Computed values

According to r2SCAN, LiBe₂SiGe (space group P4/nmm, no. 129) (-1% biaxial strain parallel to (001)) has a theoretical E_g of 0.00 eV. According to PBE, ZrTaC₂ (zirconium tantalum carbide) (space group Pmmm, no. 47) has a ΔH_f of 0.14 eV atom⁻¹. According to HSE06, Sc₂TaNbO₈ (scandium tantalum niobium oxide) (space group P2, no. 3) has a theoretical E_g of 5.33 eV. According to GW (G₀W₀@PBE), rubidium bromide (RbBr) (space group Pm-3m, no. 221) (sheared by +2.25% between the [001] and [110] axes) has a theoretical lowest direct band-gap energy E_dir of 7.049 eV. In experiments on unstrained RbBr (rocksalt, Fm-3m), the band gap is 7.4 eV.